Simulation summary

r2SCAN predicts that a Ga dangling bond (backed by three N) near the interface of SiO2 on the polar faces of Al0.25Ga0.75N (0.6 Å into the Al0.25Ga0.75N from interface 1, the metal face, (0001), of Al0.25Ga0.75N against SiO2, total charge 0, reaction: among the atoms of Ga-H + HCl, a step that breaks Ga-O, Ga-H and Cl-H and forms Al-Cl and H-H) (remark: one path at one site in one model; a more direct path may be much lower; an end point may not be fully relaxed; may include a change elsewhere in the stack; the climb out of an intermediate well exceeds this barrier; more than one step, with one saddle converged; not checked against measurements) has a barrier for the forward reaction of 0.14 eV. rev-vdW-DF2 gives the band of the bend of OH bonded to two Zr (the 2nd highest in wavenumber of 4 such; one mode per cell) at the reacting site after the step O-H* + MoO2Cl2 → O-MoO2Cl* + HCl on hydroxylated monoclinic ZrO2(001), with 7.5 bridging OH per nm² (1.1 nm² cell) (remark: not checked against measurements; the product may have lower forms) an out-of-plane IR intensity per cell of 0.5 km/mol. HSE06 on r2SCAN geometries predicts that a Ga atom (bonded to 4 O; 3.16 Å from the defect) at interstitial H (charge -1; as a hydroxyl; nearest metals Ga at 2.5 Å, Ga at 2.6 Å, In at 2.8 Å, In at 3.0 Å and In at 3.1 Å) in amorphous In-Ga mixed oxide with a molar In-to-Ga ratio of 1:2 (remark: such values missed their lab check; a learned potential made the glass; metals trap two of the electrons, and in HSE06 such forms are almost never as stable as charge +1; includes a lasting rearrangement of the glass) has a ⁷¹Ga quadrupolar coupling constant C_Q of 17.6 MHz. rev-vdW-DF2 on r2SCAN+rVV10 geometries gives the reaction La-O + NH3 → La-NH2 + H-O of one molecule with one La-O bond in amorphous-phase La2O3 (one typical site: 2.46 Å bond, attacked La with 7 O neighbors, leaving O with 4 La neighbors, angles to the bond 104°, 106° and 135°) (remark: barely checked against measurements; a learned potential made the glass; other bonds change too; probably about 0.2 eV too low, to judge by coupled cluster on molecules; the search is unsure in glasses with a metal; includes the molecule's move from another atom, where it may react more easily; the attacked bond doesn't fully break) an E_a (from the molecule's lowest state next to the bond) of 1.16 eV. transition-state theory with Eckart tunneling on PBE0-D3(BJ)//ωB97X-D3(BJ) gives the gas-phase protolysis SiH(N(CH3)2)3 + HCOOH → SiH(N(CH3)2)2(OCHO) + HN(CH3)2 (remark: the same calculation in ωB97M-V missed its lab check on rates; overstated, as the saddle lies below the reactants) a log10 of the high-pressure-limit rate constant (cm³ molecule⁻¹ s⁻¹) at 100 °C of -12.3, a log10 of the high-pressure-limit rate constant (cm³ molecule⁻¹ s⁻¹) at 200 °C of -13.0, a log10 of the high-pressure-limit rate constant (cm³ molecule⁻¹ s⁻¹) at 300 °C of -13.4 and a log10 of the high-pressure-limit rate constant (cm³ molecule⁻¹ s⁻¹) at 400 °C of -13.6. optB86b-vdW on r2SCAN geometries predicts that Sb solute in cobalt disilicide (Fm-3m) (chemical potentials bounded by the elemental phases or spontaneous vacancy formation, competing compounds not considered) (remark: the same calculation in r2SCAN missed its lab check; this route is in doubt) has an activation energy for Si-vacancy-mediated diffusion at equilibrium under Co-rich conditions, referenced to the most stable site of 2.78 eV and a Q (V_Si mechanism, equilibrium, Si-rich, from the most stable site) of 3.45 eV. rev-vdW-DF2 predicts that an ordered monolayer of the phosphonic acid C6H2F5O3P (R-PO(OH)2 → RPO3H* + ½ H2, R = pentafluorophenyl) on pristine NiAl(110) (2-molecule cell, 3.46 molecules/nm²) (remark: this kind of calculation missed its lab check; such changes were mostly too negative) has a change in work function after coating (Δφ) of -0.38 eV. rev-vdW-DF2 predicts that the band of the wag of NH2 bonded to Si (mixed with the bend of NH bonded to two Si; one mode per cell) at the reacting site after the step Ru(chd)(CO)3 → Ru(chd)(CO)2* + CO (chd = 1,3-cyclohexadiene) on (0001) face of beta-Si3N4 carrying 6.0 NH2 sites and 6.0 NH sites per nm² (1.5 nm² supercell) (remark: not checked against measurements; the product may have lower forms; less sure, as it couples to atoms that were held) has an out-of-plane IR intensity per cell of 5.7 km/mol.